DFT results

optB88-vdW//r2SCAN+rVV10 gives an inhibitor layer of trichloro(propyl)silane (bound by Si(nPr)Cl3 → SiC3H7Cl2* + Cl*) on bare TiN(100) (1.78 nm² cell) (remark: r2SCAN+rVV10 missed its lab check on layers' densities and losses; its electronic state is in doubt) a saturation coverage (until sites run out or further molecules gain over 0.7 eV less than the first) of 1.7 molecules per nm². transition-state theory on rev-vdW-DF2//r2SCAN+rVV10 gives the reaction Ru(EtCp)2 → C14H17Ru* + H* (by C-H scission; Ru(EtCp)2 = bis(ethylcyclopentadienyl)ruthenium) at a full inhibitor layer of FC6H4NH2 (bound by FC6H4NH2 → C6H5NF* + ½ H2; 2.5 per nm²) on bare Ru(0001) surface (lateral cell area 1.57 nm², under 10 Pa of gas) (remark: not checked against measurements; with estimated vibrations) a Arrhenius activation energy of the reaction from the adsorbed state (250 °C) of 1.06 eV, a log10 of the rate constant of the reaction from the adsorbed state in s⁻¹ (250 °C) of 2.6, a log10 of the reverse rate constant in s⁻¹ (250 °C) of 5.7 and a log10 of the reaction probability per collision (250 °C) of -9.5. transition-state theory on rev-vdW-DF2//r2SCAN+rVV10 predicts that the reaction MoCl5 → MoCl4* + Cl* at a full inhibitor layer of trimethoxy(propyl)silane (bound by Si(nPr)(OMe)3 + H* → SiC5H13O2* + CH4O; 2.5 per nm²) on a-HfO2 slab with 6.7 surface OH per nm² (lateral cell area 1.19 nm², under 10 Pa of gas) (remark: not checked against measurements; from a constrained structure, not a true saddle; one patch of a glass that a learned potential made; with estimated vibrations) has a Arrhenius activation energy of the reaction from the adsorbed state (400 °C) of 1.65 eV, a log10 of the rate constant of the reaction from the adsorbed state in s⁻¹ (400 °C) of -1.7 and a log10 of the reaction probability per collision (400 °C) of -14.9. transition-state theory on rev-vdW-DF2//r2SCAN+rVV10 gives (tert-butyl)(dimethylamino)dimethylsilane adsorbed on bare W(110) surface (A = 1.13 nm² per cell) (remark: this method missed its lab check on desorption) a Arrhenius activation energy of molecular desorption (250 °C) of 0.91 eV, a log10 of the rate constant of molecular desorption in s⁻¹ (150 °C) of 9.1, a log10 of the rate constant of molecular desorption in s⁻¹ (250 °C) of 11.2 and a log10 of the rate constant of molecular desorption in s⁻¹ (350 °C) of 12.6. r2SCAN+rVV10 predicts that the reaction Ru(EtCp)2 → Ru(EtCp)* + EtCp* (Ru(EtCp)2 = bis(ethylcyclopentadienyl)ruthenium) at a full inhibitor layer of butanoic acid (bound by nPrCOOH → C4H7O2* + ½ H2; 6.1 per nm²) on bare Cu(111) surface (A = 1.48 nm² per cell) (remark: not checked against measurements; a surface atom is drawn up, over an unknown barrier; from a constrained structure, not a true saddle; the inhibitors move aside, over an unknown barrier) has a transition-state energy (relative to the separated reactants) of 4.09 eV and an activation barrier (from the adsorbed state) of 4.61 eV. transition-state theory on r2SCAN+rVV10 predicts that the reaction O-[C3H9Si]* + AlH3(NMe3) → O-AlH2(NMe3)* + [C3H9Si]H (AlH3(NMe3) = trihydrido(trimethylamine)aluminium) at a full inhibitor layer of (dimethylamino)trimethylsilane (bound by SiMe3(NMe2) + H* → SiC3H9* + C2H7N; 0.7 per nm²) on SiOCH, modeled as methylated amorphous SiO2 with 2.8 Si-CH3 and 1.4 OH per nm² (lateral cell area 1.45 nm², under 10 Pa of gas) (remark: not checked against measurements; an unconfirmed saddle; one patch of a glass that a learned potential made; the slab may have a lower form; with estimated vibrations) has a log10 of the prefactor of the reaction from the adsorbed state in s⁻¹ (250 °C) of 10.2 and a log10 of the rate constant of the reaction from the adsorbed state in s⁻¹ (250 °C) of 2.2. transition-state theory on rev-vdW-DF2//r2SCAN+rVV10 gives the reaction Ru(chd)(CO)2* + H2 → RuH(CO)2(chd·H)* (and then RuC8H10O2 leaves to the gas) on β-Si3N4(0001) with 6.0 OH and 6.0 NH per nm², carrying the product of Ru(chd)(CO)3 → Ru(chd)(CO)2* + CO (1.50 nm² cell, gas at 10 Pa) (remark: not checked against measurements; a higher saddle may lie on the way; a lower path may exist; an unconfirmed saddle; an upper limit; the adsorbed and transition states count from slightly different forms of the surface; the reference surface relaxed to a lower form; the saddle may be that of another motion; the slab has a lower form; with estimated vibrations) a log10 of the net rate per site in s⁻¹, ignoring competing reactions (150 °C) of -8.4, a log10 of the net rate per site in s⁻¹, ignoring competing reactions (250 °C) of -6.2, a log10 of the net rate per site in s⁻¹, ignoring competing reactions (350 °C) of -4.7 and a log10 of the net rate per site in s⁻¹, ignoring competing reactions (450 °C) of -3.6. transition-state theory on rev-vdW-DF2//r2SCAN+rVV10 gives bis(ethylcyclopentadienyl)ruthenium adsorbed on a full inhibitor layer of aniline (bound by aniline → C6H6N* + ½ H2; 3.9 per nm²) on (2×1)-O/Mo(110) with 1/2 ML of O at 3-fold sites (lateral cell area 1.82 nm², under 10 Pa of gas) (remark: not checked against measurements; with estimated vibrations) a log10 of the equilibrium fractional coverage by the intact molecule, ignoring reactions (250 °C) of -9.4.